Computed values

## F on O's site in amorphous InGaZnO4 (cooled at 270 K/ps), at an O site originally bonded to Ga at 1.88 Å, In at 2.08 Å, Zn at 2.28 Å, In at 2.36 Å
HSE06 (relaxed in HSE06) results
remark: a learned potential made the glass; not checked against measurements; one site in one model; includes a lasting rearrangement of the glass
Fermi level, counted upwards from the conduction band minimum, at which the ion takes two electrons and parts into a neutral O vacancy and a distant ion (charge +1): 0.23 eV

## Cl occupying the oxygen site in amorphous 1:3:6 In-Ga-Zn oxide, 4-fold O site, pre-defect Zn–O distances 1.93/1.98/2.00/2.11 Å
DD-PBE0 results
remark: a learned potential made the glass; not checked against measurements; one site in one model
Fermi level, counted upwards from the conduction band minimum, at which the ion takes two electrons and parts into a neutral O vacancy and a distant ion (charge +1): 0.09 eV

## F dopant at the O site of amorphous In-Ga-O with cation ratio In:Ga = 1:2, at an O site originally bonded to Ga at 1.79 Å, Ga at 1.83 Å
HISS results
remark: a learned potential made the glass; not checked against measurements; one site in one model; a lower form exists
Fermi level, counted upwards from the conduction band minimum, at which the ion takes two electrons and parts into a neutral O vacancy and a distant ion (charge +1): -0.46 eV